Simulation summary

With rVV10, we obtain for C₃H₉ClPb in P2₁/m (P = 4 GPa) an electron effective mass of 0.74 m_e. With DFT (PBEsol), we obtain for cubic Ba2BiTaO6 in Fm-3m an electron effective mass of 0.71 m_e. With DFT (r2SCAN), we obtain for Pb5Sn2Te7 in Immm (remark: doubtful) an electron effective mass of 0.14 m_e. With hybrid DFT (HSE06), we obtain for HfO2 in Pca21 an electron effective mass of 1.74 m_e. Calculations on In₃P₂As in I-4m2 with rSCAN yield an electron effective mass of 0.05 m_e. With r2SCAN+D3(BJ), we obtain for As₂Se₃ in C2/m an electron effective mass of 0.15 m_e. In the lab, As2Se3 (phase not stated) shows an electron mass of 0.36 m_e. With DFT (LDA), we obtain for C₈H₈BrNSe₂ in P2₁ an electron effective mass of 2.12 m_e. Calculations on KRb₃Li₄Te₄ in I4mm (-1.5% biaxial (001) strain at constant perpendicular cell length) with DFT (PBEsol) yield an electron effective mass of 0.23 m_e. With BLYP, we obtain for CaTaNO₂ in Imma an electron effective mass of 0.31 m_e. Calculations on Cs₂PbF₂Br₄ in I4/mmm with DFT (PBEsol) yield an electron effective mass of 0.48 m_e. With rev-vdW-DF2, we obtain for Zr₂TiS₆ in P-31c an electron effective mass of 0.60 m_e. With hybrid DFT (HSE06), we obtain for CsRbCaFeH₆ in P3m1 an electron effective mass of 0.57 m_e. Calculations on NaCdI3 in R-3 (+2% biaxial strain in the (0001) plane, other dimensions held) with DFT (PBEsol) yield an electron effective mass of 0.25 m_e. With DFT (r2SCAN), we obtain for RbKSnCl6 in I-4 an electron effective mass of 0.58 m_e. With HISS, we obtain for CH₆BF₄N₃ in R3m (P = 6 GPa) an electron effective mass of 1.77 m_e. Calculations on C12H10Br2CdN2O4 in P-1 with OFR2 (remark: doubtful) yield an electron effective mass of 7.25 m_e.